With r2SCAN with semicore states, we obtain for an O atom (bonded to 1 In, 1 Ga and 1 Zn at 1.84 to 2.02 Å) in InGaZnO4 (amorphous, low density, 5.24 g/cm³) (defect-free quenched configuration #8) (remark: such values missed their lab check; a learned potential made the glass) a quadrupole coupling C_Q of ¹⁷O of 5.25 MHz.
Calculations on an O atom (bonded to 2 Ga and 1 Zn; 3.43 Å from the defect) at an O vacancy holding one H (charge -1; as H on metal; the missing O was bonded to 4 Zn; nearest metals Zn at 1.5 Å, Zn at 1.7 Å, In at 2.1 Å, Zn at 2.7 Å and Zn at 3.3 Å) in amorphous In-Ga-Zn-O (In:Ga:Zn = 1:1:4) with HSE06 on r2SCAN geometries (remark: such values missed their lab check; a learned potential made the glass; it may ionize in a larger cell; metals trap two of the electrons, and in HSE06 such forms are almost never as stable as charge +1) yield a quadrupole coupling C_Q of ¹⁷O of 5.16 MHz.
With HSE06 on r2SCAN geometries, we obtain for an O atom (neighbours In at 2.08 Å (which has 5 O), In at 2.08 Å (6 O), In at 2.11 Å (5 O); 2.6 Å from the defect) at interstitial H (charge -1; as H on metal; nearest metals In at 1.9 Å, In at 2.0 Å, Ga at 2.6 Å, Ga at 3.1 Å and In at 3.1 Å) in amorphous In-Ga-Zn-O (In:Ga:Zn = 2:2:1) (remark: such values missed their lab check; a learned potential made the glass; usually not the lowest form at this charge) a quadrupole coupling C_Q of ¹⁷O of 4.67 MHz and a field-gradient asymmetry η of 0.59.
With DFT (r2SCAN), we obtain for an O atom (bonded to 3 Ga; 2.54 Å from the defect) at an O vacancy holding one H (charge +1; as H on metal; the missing O was bonded to 3 Ga; nearest metals Ga at 1.8 Å, Ga at 1.8 Å, Ga at 2.2 Å, Ga at 3.5 Å and Ga at 3.9 Å) in amorphous In-Ga oxide (In:Ga = 1:5) (remark: such values missed their lab check; a learned potential made the glass) a quadrupole coupling C_Q of ¹⁷O of 6.06 MHz and a field-gradient asymmetry η of 0.15.
Calculations on an O atom (bonded to 2 In, 1 Ga and 1 Zn; 3.86 Å from the defect) at interstitial H (charge -1; as H on metal; nearest metals Zn at 1.7 Å, Zn at 1.7 Å, Zn at 2.7 Å, In at 2.9 Å and Zn at 3.0 Å) in amorphous In-Ga-Zn-O (In:Ga:Zn = 1:1:2) with HSE06 on r2SCAN geometries (remark: such values missed their lab check; a learned potential made the glass; usually not the lowest form at this charge) yield a quadrupole coupling C_Q of ¹⁷O of -3.16 MHz.
With r2SCAN with semicore states, we obtain for an O atom (bonded to 4 In at 2.14 to 2.55 Å) in amorphous In-Ga-Zn oxide (In:Ga:Zn = 2:1:1) (defect-free, quenched sample 4) (remark: such values missed their lab check; a learned potential made the glass) a quadrupole coupling C_Q of ¹⁷O of 2.77 MHz.
Calculations on an O atom (bonded to 2 In, 1 Ga and 1 Zn; 3.82 Å from the defect) at an O vacancy holding one H (charge +1; as H on metal; the missing O was bonded to 1 In and 2 Ga; nearest metals Ga at 1.8 Å, In at 2.2 Å, Ga at 2.9 Å, Ga at 3.4 Å and Ga at 3.6 Å) in amorphous In-Ga-Zn oxide (In:Ga:Zn = 2:3:1) with DFT (r2SCAN) (remark: such values missed their lab check; a learned potential made the glass; includes a lasting rearrangement of the glass) yield a quadrupole coupling C_Q of ¹⁷O of 1.70 MHz and a field-gradient asymmetry η of 0.51.
With LAK on r2SCAN geometries, we obtain for an O atom (bonded to 4 In; 3.47 Å from the defect) at interstitial H (charge +1; as a hydroxyl; nearest metals In at 2.6 Å, In at 2.6 Å, In at 2.7 Å, In at 3.2 Å and In at 3.5 Å) in amorphous In-Ga-Zn oxide (In:Ga:Zn = 4:1:1) (remark: such values missed their lab check; a learned potential made the glass; the structure isn't a minimum in HSE06) a quadrupole coupling C_Q of ¹⁷O of 2.68 MHz.